r2SCAN meta-GGA predicts that Cl occupying the oxygen site in amorphous 3:2:1 In-Ga-Zn oxide (remark: a learned potential made the glass; not checked against measurements; a lower hop is often missed; one hop doesn't show how mobile it is; the sites that gave a value needn't be typical) has a site-to-site σ of the lowest single-hop barrier, Cl moving in charge state +1 of 1.13 eV.
r²SCAN+rVV10 predicts that Sr-Ge codoped zincblende GaN with 4.17% and 4.17% of the cations replaced, respectively (fully relaxed, single Ga44Sr2Ge2N48 SQS) has an ECN(N) of 3.9 and an average bond length lav of N of 1.947 angstrom.
r²SCAN+rVV10 predicts that cation-codoped polar orthorhombic Hf0.5Zr0.5O2 containing Zn (3.12% of cation sites) and W (3.12% of cation sites) (all stresses relaxed to zero, one SQS model Hf15Zr15ZnWO64, homogeneous (not domain-wall) switching with polar and spacer layers swapped) (remark: not checked against measurements) has an end-point energy difference of the switching path (final minus initial) at fixed dopant arrangement of -0.7 meV per formula unit and a Ps along c (ΔP/2) of 52.8 μC cm⁻².
DD-r²SCAN gives a pair made of a F-on-O substitution and a H interstitial defect (F_O–H_i) in ordered Hf0.5Zr0.5O2 (space group Pc) (1Hf+2Zr-coordinated O site (mean 2.11 Å), net spin polarization 1 μB in the +1 charge state and 0 μB in the 0 charge state, +1 state taken in its metastable configuration) (remark: one charge is never the lowest (negative U); the host also self-traps holes; such barriers missed their lab check, and real ones can be far lower) a classical hole-capture energy barrier from the crossing of the configuration-coordinate curves, initial charge 0 of 0.13 eV and a hole capture barrier from Marcus theory (initial charge state 0) of 0.03 eV.
LAK on r²SCAN geometries gives an O atom (bonded to 3 In and 1 Ga; 3.69 Å from the defect) at interstitial H (charge +1; as a hydroxyl; nearest metals Zn at 2.5 Å, In at 2.5 Å, Ga at 2.7 Å, In at 2.7 Å and In at 2.9 Å) in amorphous multicomponent oxide with In, Ga and Zn cations in a mole ratio of 2:1:1 (remark: such values missed their lab check; a learned potential made the glass; includes a lasting rearrangement of the glass) a ¹⁷O quadrupolar coupling constant C_Q of 1.87 MHz.
r²SCAN on r²SCAN+rVV10 geometries gives an N atom (bonded to 2 H and C, and to Ti of the surface) of intact adsorbed aniline on bare (101) surface of anatase TiO2 (adsorption density 0.86 nm⁻²) a Bader charge on N in the ground state of -1.30 e, a Bader atomic charge q(N) in the core-hole final state, hole charge counted of -1.28 e and a core-hole-induced increase in the adsorbate's Bader electron count (overestimates CT) of 0.15.
RPBE//rev-vdW-DF2 predicts that the formation of HCO* and OH* from HCOOH* on iridium (111) precovered with CH2CHCH2 at an areal density of 2.9 × 10¹⁴ cm⁻² (surface cell area 1.03 nm²) (remark: any barrier to entering the layer is left out) has an ETS relative to the gas-phase reactant of 1.14 eV.
HSE06 ΔSCF gives a Ga atom (bonded to 3 O at 1.78 to 1.89 Å and 1 N at 1.96 Å; bonded to the added N; 4.2 Å into the amorphous InGaZnO4 from the interface) at an O vacancy with added N (charge +4; spin moment 1 μB; 3.4 Å into the amorphous InGaZnO4 from the interface) in a stack of all-amorphous Al2O3-on-InGaZnO4 stack (remark: atoms' shifts narrowly missed their lab check; one small model of the interface; the mean of any spin-split line; includes a wider rearrangement of the stack; an unsure alignment; atoms move off their sites; the defect has rebonded away from its first site) a Ga 2p BE shift vs. the same atom without the defect of 0.68 eV.
HISS gives an O vacancy complexed with NH near the Al2O3-Si(001) interface (located 0.2 Å into the amorphous Al2O3 film from interface 1, the upper (001) silicon surface) (remark: one site in one model; not checked against measurements) a binding energy of NH at the defect relative to a free NH radical (positive if bound), same charge 0 before and after of 5.46 eV, a binding energy (bound if positive) w.r.t. the free NH radical, p-type limit with EF at the VBM of Si of 5.46 eV, a binding energy relative to an isolated NH radical (positive if bound), EF at the middle of the Si gap of 5.46 eV and a passivation energy relative to a free NH radical (positive for binding), EF at the conduction-band edge of Si of 5.46 eV.
r²SCAN on HSE06 geometries predicts that Mn on Ga's site in zinc-blende GaP (space group F-43m) (charge 0, spin 2, about C3v symmetry) has a sum of Ga atomic spin populations of 0.14 electrons, a sum of Mn atomic spin populations of 4.23 electrons and a sum of P atomic spin populations of -0.37 electrons.
HSE06 on r²SCAN geometries gives an O atom (bonded to 3 Ga at 1.85 to 1.88 Å) in amorphous In-Ga-Zn oxide (In:Ga:Zn = 1:3:6) (defect-free, quenched sample 8) (remark: such values missed their lab check; a learned potential made the glass) a ¹⁷O quadrupolar coupling constant C_Q of 6.03 MHz.
DD-PBE0 on HSE06 geometries predicts that a pair made of a C-on-O substitution and a Ca-on-Zr substitution (C_O–Ca_Zr) in monoclinic ZrO2 (charge -1, spin 1/2, on the O site with 3 Zr at a mean 2.09 Å, about C1 symmetry, nucleus: O with 3 Zr at 2.06 to 2.10 Å, 2.77 Å from the atom with the most spin) has a ¹⁷O hyperfine coupling (Axx + Ayy + Azz)/3 of -12.5 MHz, a ¹⁷O anisotropic HFCC A_aniso (A∥ = A_iso + 2A_aniso) of -4.45 MHz, a CQ(¹⁷O) of -0.80 MHz and an atomic spin population (Voronoi partitioning) of 0.029 electrons.
r2SCAN meta-GGA gives the Mn_Mo + C_i defect complex in Mo (space group Im-3m) (2.13 Å pair in a 108-site cell, 4 host atoms common to both first shells, C–Mo coordination number 5) (remark: the functionals find different magnetic states; this functional magnetizes the host in some of these cells, perhaps spuriously) a magnetic moment on the Mn atom of 3.42 Bohr magnetons and a magnetic moment on the C atom of 0.03 Bohr magnetons.
r²SCAN-D4//ωB97X-D3(BJ) gives the gas-phase dissociative ionization e⁻ + Cu(nacnac)(NCMe) → Cu(nacnac)⁺ + MeCN + 2 e⁻ (NCMe: acetonitrile, nacnac: N,N'-dimethyl-2,4-pentanediiminato) (remark: not checked against measurements) a thermodynamic threshold (T = 0 K) of 7.95 eV.
r2SCAN meta-GGA predicts that interstitial Mo in amorphous MgAl2O4 (charge state +2, ground-state site in each structural model, averaged over models) (remark: a learned potential made the glass) has a Bader charge of Mo of 1.37 e and a total magnetisation of 4 Bohr magnetons.
r²SCAN-D4/SMD//B3LYP-D4 with no outer waters gives the aqueous conversion of [VO(C2H4NO2)(H2O)3]⁺ (distorted octahedral, doublet, ligand bound by 1 amine N and 1 carboxyl O) to [VO(C2H4NO2)(H2O)2]⁺ (square pyramidal, doublet, ligand bound by 1 amine N and 1 carboxyl O) (balanced by liquid water; ligand, in any protonation state: glycinate) (remark: not checked against measurements) a standard free energy change ΔG° at 25 °C of 10.6 kJ mol⁻¹.
r2SCAN meta-GGA gives an O atom (bonded to 2 In and 1 Ga at 1.91 to 2.05 Å) in amorphous In-Ga mixed oxide with a molar In-to-Ga ratio of 2:1 (pristine structure from quench run 5) (remark: such values missed their lab check; a learned potential made the glass) a ¹⁷O quadrupolar coupling constant C_Q of 4.30 MHz and an electric field gradient asymmetry parameter of 0.18.
HSE06 hybrid DFT predicts that a pair made of a substitutional Au impurity and a vanadium interstitial defect in Si (charge -1, spin 3/2, about C3v symmetry, nucleus: Si with 4 Si at 2.36 to 2.43 Å and 1 V at 2.72 Å, 2.72 Å from the atom with the most spin, mean of 3 alike) (remark: sensitive to the k-mesh; the isotropic part lacks core polarization) has a smallest-magnitude principal value of the ²⁹Si hyperfine tensor of 0.01 MHz, a median-magnitude eigenvalue of A(²⁹Si) of 7.49 MHz and a largest-magnitude principal value of the ²⁹Si hyperfine tensor of 8.07 MHz.
r²SCAN on r²SCAN+rVV10 geometries gives the reaction Si-O + NH3 → Si-NH2 + H-O of one molecule with one Si-O bond in low-density amorphous form of SiO2 (mean from a sample of 3 typical bonds) (remark: the same calculation in r2SCAN+rVV10 missed its lab check on reaction energies; the glass is a bond-switching model) an E(product) − E(empty glass) − E(free molecule) of 1.07 eV.
DD-PBE0 on HSE06 geometries gives a pair made of a Ca-on-Ga substitution and a Li interstitial defect (Ca_Ga–Li_i) in GaN (charge +1, spin 1/2, about Cs symmetry, nucleus: Ga with 4 N at 1.92 to 1.96 Å, 1.96 Å from the atom with the most spin, mean of 2 alike) (remark: the isotropic part lacks core polarization) an A_iso(⁶⁹Ga) of -86.0 MHz and a dipolar hyperfine coupling T(⁶⁹Ga) (A∥ = A_iso + 2T) of -1.49 MHz.
r²SCAN+rVV10 predicts that the reaction In(acnac)2* + F* → In vacancy + InF(acnac)2(g) (acnac = 4-iminopent-2-en-2-olate) at a top In atom (originally bonded to 6 F) on InF3(01-12) (1.17 nm² cell) (remark: not checked against measurements; a state may be metastable; crowded by its periodic images) has an E_des of the etch product of 4.33 eV.
rev-vdW-DF2 gives 6-layer WSe2 in AbA BcB CaC BcB CaC BcB stacking (stacking listed bottom to top, anions in uppercase) (remark: not checked against measurements) an atom-averaged electrostatic potential of layer 2 minus that of layer 1 (counting from the bottom) of -42.8 mV, an atom-averaged electrostatic potential of layer 3 minus that of layer 2 (counting from the bottom) of -51.6 mV, an atom-averaged electrostatic potential of layer 4 minus that of layer 3 (counting from the bottom) of 50.3 mV, an atom-averaged electrostatic potential of layer 5 minus that of layer 4 (counting from the bottom) of -50.5 mV and an atom-averaged electrostatic potential of layer 6 minus that of layer 5 (counting from the bottom) of 41.0 mV.
DD-r²SCAN predicts that Au on In's site in bixbyite In2O3 (space group Ia-3) (on the In site with 6 O neighbours at a mean 2.18 Å, net spin 1 μB at charge +1 and 0 μB at charge 0, in a metastable form at charge 0) (remark: one charge is never the lowest (negative U)) has a trap level Et − Ev (+/0) of 2.01 eV and a trap depth Ec − Et (+/0) of 1.51 eV.
r2SCAN meta-GGA predicts that the P-4m2 phase of InAlP2 with germanium substituted for 6.25% of its indium atoms (6.8×10²⁰ dopants per cm³) (ordered-alloy model without spin-orbit coupling, periodic arrangement of neutral dopant atoms, undoped bulk r2SCAN cell dimensions) (remark: not checked against measurements) has a doping-induced valence band edge shift (aligned at the host cores) of -0.028 eV, a band-unfolding weight of the VBM state of 98 %, a Ge contribution to the valence band maximum of 0.4 %, a difference in valence band edge energy between spin channels (minority minus majority) of 0.014 eV, a change in CBM energy due to doping, with the host atom cores as reference of -0.049 eV and a band-unfolding weight of the CBM state of 97 %.
HSE06 hybrid DFT gives w-AlN with 2.08% As on the anion sublattice (relaxed lattice, Al48N47As simulation cell) a longitudinal bulk acoustic wave velocity along the c axis, open circuit of 10.93 km s⁻¹.
r2SCAN meta-GGA predicts that an O atom (bonded to 1 In and 2 Ga; 3.77 Å from the defect) at interstitial H (charge -1; as H on metal; nearest metals Ga at 1.5 Å, Ga at 3.0 Å, Ga at 3.0 Å, Ga at 3.2 Å and Ga at 3.3 Å) in amorphous In-Ga mixed oxide with a molar In-to-Ga ratio of 1:5 (remark: such values missed their lab check; a learned potential made the glass; usually not the lowest form at this charge) has a ¹⁷O quadrupolar coupling constant C_Q of 5.23 MHz and an electric field gradient asymmetry parameter of 0.28.
DD-PBE0 on HSE06 geometries gives a pair made of a Hf-on-Al substitution and a N interstitial (Hf_Al–N_i) in AlN (charge +1, spin 1/2, about C1 symmetry, nucleus: Al with 4 N at 1.86 to 1.89 Å, 5.21 Å from the atom with the most spin) (remark: the isotropic part lacks core polarization) a ²⁷Al isotropic hyperfine coupling constant of 6.02 MHz and a ²⁷Al anisotropic hyperfine constant b (A∥ = a + 2b) of 0.85 MHz.
r²SCAN ΔSCF on r²SCAN+rVV10 geometries gives a Cl atom (bonded to W, and to 2 Co of the surface; one of 3 alike) of intact adsorbed WCl5 on uncovered (0001) face of cobalt (adsorption density 1.19 nm⁻²) (remark: not checked against measurements) a Cl 2p3/2 binding energy shift relative to Cl bonded to H in gas-phase HCl (work function of the adsorbate-free surface added) of -3.33 eV, a Cl 2p3/2 BE shift, initial-state part (adsorbate-free surface WF added, reference: Cl bonded to H in gas-phase HCl) of 1.04 eV and an electronic relaxation part of the work-function-corrected chlorine 2p3/2 XPS shift vs. Cl attached to H in HCl vapour (Φ of the adsorbate-free surface added) of -4.37 eV.
RPBE + transition-state theory with a kT/h prefactor gives a regular Si-N bond near the interface of Si3N4 on Si(001) (1.7 Å into the amorphous Si3N4 from interface 2, total charge 0, reaction: among the atoms of Si-N + H2, a step that breaks H-H and forms Si-H and N-H) (remark: one path at one site in one model; a more direct path may be much lower; not checked against measurements) a log10(kf/s⁻¹) with zero-point energy correction at 125 °C of -15.9, a log10(kf/s⁻¹) with zero-point energy correction at 400 °C of -3.9, a common logarithm of the zero-point-corrected back-reaction rate in s⁻¹ at 125 °C of -0.6 and a common logarithm of the zero-point-corrected back-reaction rate in s⁻¹ at 400 °C of 5.2.
PBEsol on r²SCAN geometries predicts that Ir interstitial migration in AlTa2C (space group P6_3/mmc) (remark: not checked against measurements) has a migration barrier within the (001) plane of 0.50 eV, an Em (3D), upper bound of 10.01 eV and a highest saddle-point energy along the Ir diffusion path relative to bulk Ir of 1.11 eV.
r²SCAN-D4/SMD//B3LYP-D4 predicts that the aqueous cleavage of the Si-O bond of Si-OH at a corner of the cage Si4O6, whose other corners bear H (a cluster model of SiO2) by acid hydrolysis with H3O⁺ (associative pathway, 3 additional explicit waters, etchant concentration 1 mol/L) (remark: this method missed its lab check; probably too high, as the hydronium must stay beside the bond) has a largest free energy barrier at 25 °C measured from the reactants or any preceding minimum of 66.5 kJ mol⁻¹ and a log10 of the pseudo-first-order Eyring rate constant per bond in s⁻¹ at 25 °C and 1 mol/L etchant of 1.1.
LAK on r²SCAN+rVV10 geometries predicts that HfS2 (P-3m1) with 2.08% V substitution for Hf (3.1×10²⁰ cm⁻³) (periodically doped bulk layered solid, neutral dopants, cell held at the pristine r2SCAN+rVV10 size and shape, no spin-orbit interaction) (remark: not checked against measurements) has a doping-induced valence band edge shift (aligned at the host cores) of 0.008 eV, a band-unfolding weight of the VBM state of 100 %, a V contribution to the valence band maximum of 0.1 %, a difference in valence band edge energy between spin channels (minority minus majority) of -0.003 eV, a change in CBM energy due to doping, with the host atom cores as reference of 0.022 eV and a band-unfolding weight of the CBM state of 83 %.